Simulation summary

formula, symmetry, case, experiment, theory, computed direct band gap [eV]
orthorhombic SbF3, Ama2, under 1 GPa, -, evGW0@r²SCAN, 7.824
tetragonal NaAgCdGeO4, I-4, -, -, r²SCAN, 1.209
tetragonal SrAl2S4, I422, -, -, HSE, 5.016
rock-salt MgSe, Fm-3m, "+4.5% equibiaxial strain in (110), other strain components zero", "unstrained MgSe (zincblende, F-43m): band gap 4.0 eV", r²SCAN, 2.640